EAM (force field) predicts that TaW₄Mo(112̄0) (P3̄m1) (11.2 Å thick film) has a surface energy γ of 2.40 J/m^2.
PET-OMAD-S (machine-learned potential) gives Sc₃Zn₄Al₂(001) (C2/m) (14.5 Å thick film) a surface energy γ of 1.28 J/m^2.
BEEF-vdW predicts that Zr₂BN(001) (Cmcm) (9.5 Å thick film) (remark: doubtful: it includes the strain energy of another functional's geometry) has a surface energy γ of 2.53 J/m^2.
DFT (LDA) gives In₅GaP₆(100) (C2) (12.3 Å thick film) (remark: doubtful: it includes the strain energy of another functional's geometry) a surface energy γ of 0.81 J/m^2.
PET-OMat-S (machine-learned potential) predicts that Fe₂Pd₈Al(100) (C2/m) (6.6 Å thick film) has a surface energy γ of 1.65 J/m^2.
hybrid DFT (HSE06) gives the (101) surface of Mg3PtAu2 (P4/mmm) (12.1 Å film) (remark: doubtful: it includes the strain energy of another functional's geometry) a surface energy γ of 1.22 J/m^2.
DFT (PBEsol) gives the (100) surface of Sc4FeRh3 (I4/mmm) (11.2 Å film) a surface energy γ of 1.98 J/m^2.
DFT (PBEsol) gives Ni₈Sn₂Sb(001) (Immm) (5.5 Å thick film) a surface energy γ of 2.04 J/m^2.
SevenNet-0 (machine-learned potential) predicts that the (110) surface of MgSc5Ni4 (P4/mmm) (8.9 Å film) has a surface energy γ of 1.06 J/m^2.
DFT (r2SCAN) gives the (10-10) surface of MgCd2S3 (P-3m1) (6.5 Å film) a surface energy γ of 0.98 J/m^2.
DFT (r2SCAN) predicts that NaLaTiO₄(100) (P4/nmm) (7.5 Å thick film) has a surface energy γ of 0.94 J/m^2.
MACE-MPA-0 (machine-learned potential) predicts that InNbO₄(001) (P2/c) (5.1 Å thick film) has a surface energy γ of 0.96 J/m^2.
hybrid DFT (HSE06) gives the (100) surface of InGa2N2As (Imm2) (6.9 Å film) (remark: doubtful: it includes the strain energy of another functional's geometry) a surface energy γ of 0.59 J/m^2.
r2SCAN+D3(BJ) predicts that alpha-CV₂(001) (5.0 Å thick film) has a surface energy γ of 3.88 J/m^2.
HSE12s+SOC predicts that SrPtZn(112̄0) (P6̄m2) (4.3 Å thick film) (remark: doubtful: it includes the strain energy of another functional's geometry) has a surface energy γ of 0.73 J/m^2.
r2SCAN+rVV10 predicts that LaNiRuGe₂(100) (I4̄m2) (6.1 Å thick film) has a surface energy γ of 1.79 J/m^2.
DFT (PBEsol) gives Ti₃InN(100) (C2/m) (4.4 Å thick film) a surface energy γ of 1.72 J/m^2.
hybrid DFT (HSE06) gives the (100) surface of Au3Al2 (Pnma) (6.0 Å film) (remark: doubtful: it includes the strain energy of another functional's geometry) a surface energy γ of 1.07 J/m^2.
DFT (PBEsol) predicts that FeZn(101) (P4/mmm) (10.5 Å thick film) has a surface energy γ of 1.90 J/m^2.
DFT (LDA) predicts that the (110) surface of TiFeCoGa (F-43m) (8.1 Å film) (remark: doubtful: it includes the strain energy of another functional's geometry) has a surface energy γ of 2.91 J/m^2.
DFT (PBEsol) predicts that the (100) surface of SrMnNiGe2 (I-4m2) (8.3 Å film) has a surface energy γ of 1.29 J/m^2.
MACE-MPA-0 (machine-learned potential) predicts that Ti₂Pd₃Ag(110) (P4/mmm) (8.0 Å thick film) has a surface energy γ of 1.42 J/m^2.
PET-OMat-S (machine-learned potential) gives Ba₂SrCl₆(110) (Immm) (8.2 Å thick film) a surface energy γ of 0.16 J/m^2.
DFT (PBEsol) predicts that the (10-10) surface of TiCrAs (P-62m) (11.4 Å film) has a surface energy γ of 2.32 J/m^2.
DFT (PBEsol) gives the (10-11) surface of Co3Al4 (R-3m) (10.2 Å film) a surface energy γ of 2.32 J/m^2.
DFT (PBEsol) gives YScGe₂(010) (Pmc2₁) (16.7 Å thick film) a surface energy γ of 1.62 J/m^2.
DFT (PBEsol) predicts that barite-type TlO₄Cl(001) (3.7 Å thick film) has a surface energy γ of 0.10 J/m^2.
MACE-MPA-0 (machine-learned potential) gives Pt₂PdSi₄(112̄0) (R3̄m) (9.6 Å thick film) a surface energy γ of 1.20 J/m^2.
hybrid DFT (HSE06) gives Rb₂HgGeSe₄(001) (I4̄2m) (6.9 Å thick film) (remark: doubtful: it includes the strain energy of another functional's geometry) a surface energy γ of 0.53 J/m^2.
r2SCAN+SOC predicts that Pd₂Au₂Ag₃(001) (C2/m) (12.5 Å thick film) (remark: doubtful: it includes the strain energy of another functional's geometry) has a surface energy γ of 1.21 J/m^2.
r2SCAN+rVV10+SOC predicts that CaPd₂GaGe(100) (P4/nmm) (6.2 Å thick film) (remark: doubtful: it includes the strain energy of another functional's geometry) has a surface energy γ of 1.27 J/m^2.
GAM predicts that CdCN₂(112̄0) (R3̄m) (5.3 Å thick film) (remark: doubtful: it includes the strain energy of another functional's geometry) has a surface energy γ of 0.46 J/m^2.